DFT results

* CaFe2P2O9H in Pbam: r2SCAN+U E_f(V_O) at the surface 4.47 eV
* AlFeCa2O5 in P21/m, element: O: r2SCAN+U E_f(V_O) at the surface 2.28 eV
* V4CaO8 in Cm: r2SCAN+U E_f(V_O) at the surface 3.80 eV
* MoNi2O6 in P42/mnm, element: O: r2SCAN+U E_f(V_O) at the surface -0.31 eV
* ScBiBa2O6 in Fm-3m, element: O: r2SCAN meta-GGA E_f(V_O) at the surface 0.22 eV
* BiLiO3 in R-3: r2SCAN meta-GGA E_f(V_O) at the surface 2.15 eV
* VCuO4 in Imma: r2SCAN+U E_f(V_O) at the surface 0.29 eV
* Ni2Y2O7 in P-1: r2SCAN meta-GGA E_f(V_O) at the surface 0.60 eV
* KBaMnUO6 in P4/nmm, element: O: r2SCAN meta-GGA E_f(V_O) at the surface 3.92 eV
* RbFeAs2O7 in P21/c, element: O: r2SCAN+U E_f(V_O) at the surface 1.34 eV
* Nb4Na13O17 in P-1, element: O, face: (1 0 1): r2SCAN meta-GGA E_f(V_O) at the surface 0.00 eV
* Mo3Ba4O10 in I4/mmm: r2SCAN+U E_f(V_O) at the surface 4.97 eV